Computed values

At the r2SCAN with HSE06 band edges level, Sb at a substitutional site in open-framework silicon (Si24) (8f site, fractional coordinates 0, 0.24, 0.05) (remark: further charges may be stable) shows a (1+/0) charge transition level above the VBM of 1.00 eV and a donor ionization energy (1+/0) of 0.03 eV. Experimentally, Si (Fd-3m) has a defect level above the valence band of 1.07 eV (for Sb, donor) and a defect level below the conduction band of 39 meV (for Sb, donor, Si site).

According to DD-RSH-CAM, the S vacancy in monoclinic Cu<sub>2</sub>CdSiSe<sub>3</sub>S (Cm) (remark: further charges may be stable) has a (2+/0) charge transition level above the VBM of 0.50 eV, a (2+/0) charge transition level below the CBM of 1.68 eV, a (0/2-) charge transition level above the VBM of 2.07 eV and a (0/2-) charge transition level below the CBM of 0.12 eV.

At the HSE level, N on Bi's site in Hf3Ni4Bi4 (I-42m) (site 4c at 0 0.5 0) (remark: further charges may be stable) shows a (1-/2-) charge transition level above the VBM of 0.26 eV and a (1-/2-) charge transition level below the CBM of 0.30 eV.

At the HSE level, the N vacancy in hexagonal molybdenum dinitride (P6<sub>3</sub>/mmc) shows a (1+/0) charge transition level above the VBM of 0.24 eV, a donor ionization energy (1+/0) of 1.34 eV, an acceptor ionization energy (0/1-) of 0.54 eV, a (0/1-) charge transition level below the CBM of 1.04 eV, a (1-/2-) charge transition level above the VBM of 1.32 eV and a (1-/2-) charge transition level below the CBM of 0.26 eV.

According to HSE, W on La's site in La2WO6 (Pmn21) (site 4b at 0.16 0.01 0.51) (remark: further charges may be stable) has a (2+/1+) charge transition level above the VBM of 3.41 eV and a (2+/1+) charge transition level below the CBM of 0.93 eV.

According to r2SCAN+rVV10 with HSE06 band edges, Mn replacing Li in tetragonal KLi<sub>2</sub>AsSe<sub>4</sub> (I-42m) (remark: further charges may be stable) has a (1+/0) charge transition level above the VBM of 1.66 eV and a donor ionization energy (1+/0) of 0.13 eV.

According to r2SCAN with HSE06 band edges, interstitial H in Ba5Pt2O9 (P321) (remark: further charges may be stable) has a (1+/1-) charge transition level above the VBM of 2.06 eV and a (1+/1-) charge transition level below the CBM of 1.61 eV.

At the HSE level, the O vacancy in rhombohedral lanthanum aluminate shows a (2+/1+) charge transition level above the VBM of 3.53 eV, a (2+/1+) charge transition level below the CBM of 1.94 eV, a (1+/0) charge transition level above the VBM of 3.92 eV and a donor ionization energy (1+/0) of 1.54 eV.

At the r2SCAN with HSE06 band edges level, Nb on Hf's site in Ca2Hf7O16 (R-3) (site 3a at 0 0 0) (remark: further charges may be stable) shows a (1+/0) charge transition level above the VBM of 4.25 eV, a donor ionization energy (1+/0) of 1.72 eV, a (0/3-) charge transition level above the VBM of 4.91 eV and a (0/3-) charge transition level below the CBM of 1.07 eV.

At the r2SCAN with HSE06 band edges level, Co on Ta's site in TaVO5 (P21/c) (site 4e at 0.06 0.25 0.36) shows a (2+/1-) charge transition level above the VBM of 1.23 eV and a (2+/1-) charge transition level below the CBM of 2.37 eV.

According to DD-RSH-CAM, As vacancy in MgCdGe2As4 (I-4) has a (1+/0) charge transition level above the VBM of 0.46 eV, a donor ionization energy (1+/0) of 0.79 eV, an acceptor ionization energy (0/1-) of 0.49 eV and a (0/1-) charge transition level below the CBM of 0.75 eV.

According to HSE, Al replacing Sn in kesterite copper magnesium tin selenide has an acceptor ionization energy (0/1-) of 0.05 eV and a (0/1-) charge transition level below the CBM of 0.92 eV.

According to DD-RSH-CAM, Cr on Te's site in Ge(TeO3)2 (P21/c) has a (2+/1+) charge transition level above the VBM of 0.17 eV.

According to DD-RSH-CAM, the Te vacancy in monoclinic AgCuGa<sub>2</sub>Te<sub>2</sub>Se<sub>2</sub> (C2) has a (1-/2-) charge transition level above the VBM of 1.10 eV and a (1-/2-) charge transition level below the CBM of 0.43 eV.

At the HSE level, an Al self-interstitial in monoclinic ScAl<sub>3</sub>N<sub>4</sub> (Cm) shows an acceptor ionization energy (0/1-) of 4.83 eV and a (0/1-) charge transition level below the CBM of 0.20 eV.

According to HSE, Zr replacing Sc in orthorhombic Sc<sub>2</sub>TeS<sub>2</sub> (Immm) (remark: further charges may be stable) has a (1+/0) charge transition level above the VBM of 1.35 eV and a donor ionization energy (1+/0) of 0.18 eV.

According to r2SCAN with HSE06 band edges, the O vacancy in orthorhombic Hf<sub>3</sub>O<sub>3</sub>N<sub>2</sub> (Cmcm) (8f site, fractional coordinates 0, 0.04, 0.12) (remark: further charges may be stable) has a (2+/1+) charge transition level above the VBM of 2.11 eV, a (2+/1+) charge transition level below the CBM of 2.47 eV, a (1+/0) charge transition level above the VBM of 2.73 eV, a donor ionization energy (1+/0) of 1.85 eV and a (0/1-) charge transition level below the CBM of 0.43 eV.

According to HSE, the N vacancy in monoclinic YSc<sub>5</sub>N<sub>6</sub> (C2/m) (crystallographic site 4i, (x, y, z) = (0.26, 0, 0.74)) has a (3+/2+) charge transition level above the VBM of 0.09 eV and a (3+/2+) charge transition level below the CBM of 0.87 eV.

At the HSE level, O replacing As in CuAu-I ordered InGaAs<sub>2</sub> (remark: further charges may be stable) shows a (1+/1-) charge transition level above the VBM of 0.60 eV and a (1+/1-) charge transition level below the CBM of 0.10 eV.

According to HSE, As on the Se site in tetragonal CuGa<sub>2</sub>AsSe<sub>2</sub> (I-4m2) (remark: further charges may be stable) has an acceptor ionization energy (0/1-) of 0.52 eV and a (0/1-) charge transition level below the CBM of 0.37 eV.

According to HSE, N replacing O paired with the O vacancy in α-quartz silica (P3<sub>2</sub>21) (remark: N_O–v_O(+1) is lower with its parts further apart) has a (1+/1-) charge transition level above the VBM of 3.78 eV and a (1+/1-) charge transition level below the CBM of 4.03 eV.

According to HSE, Cl replacing S in orthorhombic TlGeS<sub>2</sub> (Pnma) (4c position, (x, y, z) = (0.01, 0.25, 0.92)) has a (1+/1-) charge transition level above the VBM of 1.35 eV and a (1+/1-) charge transition level below the CBM of 0.76 eV.

At the HSE level, Cr replacing Zn in hexagonal Rb<sub>2</sub>Zn<sub>2</sub>AsP (P-6m2) (Wyckoff position 1c at (1/3, 2/3, 0)) shows an acceptor ionization energy (0/1-) of 1.00 eV and a (0/1-) charge transition level below the CBM of 0.18 eV.

At the HSE level, the Mg vacancy in tetragonal AgMg<sub>2</sub>InSe<sub>4</sub> (I-42m) (remark: further charges may be stable) shows a (2+/0) charge transition level above the VBM of 0.53 eV and a (2+/0) charge transition level below the CBM of 1.68 eV.